{"formula": "zinc metatitanate", "sg": "No. 36", "case": "+3% uniaxial strain along [010]", "xc": "optB86b-vdW", "strain energy [meV/atom]": 4.268, "longitudinal stress in uniaxial tension (+) or compression (−) [GPa]": 4.452}
{"formula": "NaInSe2", "sg": "I-42d", "xc": "DFT (r2SCAN)", "remark": "without LO-TO splitting", "maximum zone-center phonon frequency (no LO-TO splitting) [1/cm]": 217}
{"formula": "cubic barium zirconate", "case": "+3% shear strain between [110] and [001]", "xc": "DFT (r2SCAN)", "avg. NN distance r_NN [Å]": 2.271, "smallest first-neighbour distance of zirconium [Å]": 2.103, "distance from Zr to its farthest first-shell neighbor [Å]": 2.103}
{"formula": "SnCuLu", "sg": "No. 186", "xc": "r²SCAN+SOC", "formation enthalpy [eV per atom]": -0.6}
{"formula": "Y2LuAlO", "sg": "P4/mmm", "xc": "MS0", "formation enthalpy [eV per atom]": -1.4}
{"formula": "TiGe2O6", "sg": "No. 162", "xc": "RPA@r²SCAN", "formation enthalpy [eV per atom]": -2.3}
{"formula": "TaRuFeZn", "sg": "F-43m", "xc": "hybrid DFT (HSE06)", "remark": "doubtful: the result may have an error that comes from the set-up or the analysis; without LO-TO splitting", "maximum zone-center phonon frequency (no LO-TO splitting) [1/cm]": 212}
{"formula": "Sn2Ge3S2Te3", "sg": "No. 8", "xc": "DFT (r2SCAN)", "remark": "doubtful", "harmonic average of the effective mass of holes over crystal directions [mₑ]": 0.321}